DFT results

formula & space group & theory & ionization energy [eV] \\
\hline
Mg$_{26}$CoO$_{27}$ (001) & Fm-3m, no. 225 & r²SCAN & 3.6 \\